First-principles data

crystal	symmetry	system	functional	remark	result
interstitial F in non-crystalline In-Zn oxide of metal ratio In:Zn = 2:1	-	fluoride site at q = -1, F–In bond lengths 2.17, 2.19 and 2.50 Å, E_F at the CBM, referenced to ½F2	DD-PBE0	a learned potential made the glass; not checked against measurements; one site in one model	formation energy (charge -1) -2.79 eV
amorphous In-Ga-Zn-O (In:Ga:Zn = 1:1:2)	-	O atom (bonded to 2 Ga and 1 Zn; 2.85 Å from the defect) at interstitial H (charge -1; as a hydroxyl; nearest metals Zn at 2.5 Å, Zn at 2.5 Å, Zn at 2.6 Å, Ga at 2.7 Å and In at 2.8 Å)	HSE06 on r2SCAN geometries	such values missed their lab check; a learned potential made the glass; metals trap two of the electrons, and in HSE06 such forms are almost never as stable as charge +1; includes a lasting rearrangement of the glass	quadrupole coupling C_Q of ¹⁷O 6.02 MHz
bare, unpassivated (001) surface of the C54 polymorph of TiSi2	-	surface Ti atom (bonded to 8 Si, and to F of the adsorbate; 0.1 Å above the adsorbate-free surface's top heavy atom; one of 2 alike) beside reacted hexafluorobutadiene (split into C4F3 (on Si and Ti) and 3 × F (on Ti)), surface coverage 0.64 nm⁻²	RPBE ΔSCF on r2SCAN+rVV10 geometries	its lab check passed, but had no case like this; the thin slab distorts; the surface is metastable, as it has a lower form; other products may be lower	core-level Ti 2p3/2 binding-energy shift (relative to the substrate's own line) 1.04 eV
Ni 3-mer on Si(111) with a complete CH3 termination of one CH3 on every top Si atom	-	lowest-energy isomer identified, without surface reaction	GGA-PBEsol	the same calculation in r2SCAN+rVV10 missed its lab check; an atom lies within the surface; may include a change of the surface itself; a cluster fell apart in this method; the flat form isn't level	binding energy per atom against isolated adatoms (positive if bound) 0.17 eV; energy to detach one atom as an isolated adatom 1.92 eV; energy per atom relative to the bulk metal 0.33 eV; binding energy per atom against free atoms (positive if bound) 5.13 eV
an O vacancy in amorphous In-Ga-Zn oxide (In:Ga:Zn = 1:3:6)	-	154-atom sample no. 1	HISS + transition-state theory with r2SCAN prefactors	a learned potential made the glass; not checked against measurements	log10 of the defect's diffusivity in cm²/s (at 100 °C, Fermi level at the conduction band minimum, with trapping at charge 0) -36.5; log10 of the defect's diffusivity in cm²/s (at 200 °C, Fermi level at the conduction band minimum, with trapping at charge 0) -28.9; log10 of the defect's diffusivity in cm²/s (at 300 °C, Fermi level at the conduction band minimum, with trapping at charge 0) -23.9; log10 of the defect's diffusivity in cm²/s (at 400 °C, Fermi level at the conduction band minimum, with trapping at charge 0) -20.4
gas-phase ligand exchange Ru(C2H5)Cp(CO)2 + AlH3 → RuH(C2H5)(CO)2 + AlH2Cp	-	-	transition-state theory with Eckart tunneling on PBE0-D3(BJ)//ωB97X-D3(BJ)	not checked against measurements	log10 of the rate constant in cm³ molecule⁻¹ s⁻¹ (100 °C, high-pressure limit) -20.4; log10 of the rate constant in cm³ molecule⁻¹ s⁻¹ (200 °C, high-pressure limit) -18.8; log10 of the rate constant in cm³ molecule⁻¹ s⁻¹ (300 °C, high-pressure limit) -17.9; log10 of the rate constant in cm³ molecule⁻¹ s⁻¹ (400 °C, high-pressure limit) -17.2
low-density a-InGaZnO4 model with ρ = 5.24 g·cm⁻³	-	O atom (neighbours Ga at 1.81 Å (which has 4 O), Ga at 1.87 Å (4 O), In at 2.23 Å (6 O)), sample 3, generated by quenching, no defect introduced, smeared by 1 eV, energy axis anchored to the peak position measured for ZnO	r2SCAN with half a core hole	not checked against measurements; a learned potential made the glass	peak cross-section of the O K-edge absorption (1st of 2 peaks) 1.35 Mb; peak cross-section of the O K-edge absorption (2nd of 2 peaks) 0.43 Mb
gas-phase dissociative ionization e⁻ + ScMe → Sc + CH3⁺ + 2 e⁻	-	-	PBE0-D3(BJ)//ωB97X-D3(BJ)	not checked against measurements	thermochemical threshold energy at 0 K 12.34 eV
C	Fd-3m	Na at a substitutional site (Na_C), defect conc. 1E20/cm3, q = +1, 2 unpaired e⁻, excl. free-carrier scattering	HSE06 (partly with r2SCAN force constants) + T-matrix and Boltzmann transport	the same calculation in r2SCAN missed its lab check on dopants that give free carriers; leaves out scattering by the defect's spin or reorientation; rough, as its spin state depends on the k-points	lattice thermal conductivity at 200 K 995 W/(m K); lattice thermal conductivity at 400 K 525 W/(m K); lattice thermal conductivity at 600 K 445 W/(m K)
Ruddlesden-Popper Sr4Zr3O10	-	stress-free, space group P21/c, the ideal Ruddlesden-Popper cell's axes a ≤ b, single domain at 0 K and fixed strain	DFT-LDA	the Ruddlesden-Popper cell can't hold tilts that may lower it	static permittivity along a 30.2; static permittivity along b 30.2; static permittivity along c 20.8
clean TiN(100)	-	surface N atom (bonded to 5 Ti, and to Hf of the adsorbate; 0.3 Å above the adsorbate-free surface's top heavy atom) beside intact adsorbed HfCp(NMe2)3, surface coverage 0.86 nm⁻²	PBEsol ΔSCF on r2SCAN+rVV10 geometries	its lab check passed, but had no case like this	core-level N 1s binding energy (from the Fermi level, calibrated to one measured line) 397.53 eV; core-level N 1s binding-energy shift (relative to the substrate's own line) 0.10 eV
aqueous cleavage of the Si-O bond of SiF2-O in the ring SiF2O(SiH2O)2 (a cluster model of strained SiO2) by F⁻	-	3 added explicit waters, c(etchant) = 1 mol/L, along the associative path	DLPNO-CCSD(T)/CBS//B3LYP-D4 plus ωB97M-V/SMD solvation	this method missed its lab check; the change with temperature is unreliable	log10 of the Eyring rate per bond in s⁻¹ (80 °C, 1 mol/L of etchant) 3.6